With scalar-relativistic ωB97M-V, we obtain for a neutral Mn atom interacting with a neutral I atom in vacuum (lowest state found, head-on (180° c.m. scattering), c.m. energies) (remark: not checked against measurements) a turning-point distance for a collision energy of 1000 eV of 0.619 angstrom and a turning-point distance for a collision energy of 3000 eV of 0.4423 angstrom. Calculations on a neutral Ru atom interacting with a neutral Xe atom in vacuum (lowest state found, head-on (180° c.m. scattering), c.m. energies) with scalar-relativistic PBE0 (remark: not checked against measurements) yield a turning-point distance for a collision energy of 1 eV of 2.338 angstrom, a turning-point distance for a collision energy of 3 eV of 2.061 angstrom, a turning-point distance for a collision energy of 10 eV of 1.790 angstrom, a turning-point distance for a collision energy of 30 eV of 1.528 angstrom, a turning-point distance for a collision energy of 100 eV of 1.239 angstrom and a turning-point distance for a collision energy of 300 eV of 0.979 angstrom. Calculations on a neutral C atom interacting with a neutral Xe atom in vacuum (lowest state found, head-on (180° c.m. scattering), c.m. energies) with scalar-relativistic MP2 (remark: not checked against measurements) yield a turning-point distance for a collision energy of 1 eV of 1.932 angstrom, a turning-point distance for a collision energy of 3 eV of 1.704 angstrom, a turning-point distance for a collision energy of 10 eV of 1.443 angstrom, a turning-point distance for a collision energy of 30 eV of 1.200 angstrom, a turning-point distance for a collision energy of 100 eV of 0.920 angstrom and a turning-point distance for a collision energy of 300 eV of 0.663 angstrom. Calculations on a neutral S atom interacting with a neutral Mn atom in vacuum (lowest state found, head-on (180° c.m. scattering), c.m. energies) with scalar-relativistic r2SCAN (remark: not checked against measurements) yield a turning-point distance for a collision energy of 1 eV of 1.561 angstrom, a turning-point distance for a collision energy of 3 eV of 1.500 angstrom, a turning-point distance for a collision energy of 10 eV of 1.357 angstrom, a turning-point distance for a collision energy of 30 eV of 1.153 angstrom, a turning-point distance for a collision energy of 100 eV of 0.896 angstrom and a turning-point distance for a collision energy of 300 eV of 0.690 angstrom. With scalar-relativistic PBE0, we obtain for a neutral Se atom interacting with a neutral Sr atom in vacuum (lowest state found, head-on (180° c.m. scattering), c.m. energies) (remark: not checked against measurements) a turning-point distance for a collision energy of 1000 eV of 0.620 angstrom and a turning-point distance for a collision energy of 3000 eV of 0.4375 angstrom. With scalar-relativistic PBE0, we obtain for a neutral Sn atom interacting with a neutral Os atom in vacuum (lowest state found, head-on (180° c.m. scattering), c.m. energies) (remark: not checked against measurements) a turning-point distance for a collision energy of 300 eV of 0.995 angstrom, a turning-point distance for a collision energy of 1000 eV of 0.748 angstrom and a turning-point distance for a collision energy of 3000 eV of 0.551 angstrom. Calculations on a neutral Co atom interacting with a neutral Os atom in vacuum (lowest state found, head-on (180° c.m. scattering), c.m. energies) with scalar-relativistic r2SCAN (remark: not checked against measurements) yield a turning-point distance for a collision energy of 300 eV of 0.852 angstrom, a turning-point distance for a collision energy of 1000 eV of 0.646 angstrom and a turning-point distance for a collision energy of 3000 eV of 0.4711 angstrom. Calculations on a neutral O atom interacting with a neutral Lu atom in vacuum (lowest state found, head-on (180° c.m. scattering), c.m. energies) with scalar-relativistic CCSD(T) (remark: not checked against measurements) yield a turning-point distance for a collision energy of 1 eV of 1.350 angstrom, a turning-point distance for a collision energy of 3 eV of 1.312 angstrom, a turning-point distance for a collision energy of 10 eV of 1.215 angstrom, a turning-point distance for a collision energy of 30 eV of 1.060 angstrom, a turning-point distance for a collision energy of 100 eV of 0.856 angstrom and a turning-point distance for a collision energy of 300 eV of 0.669 angstrom.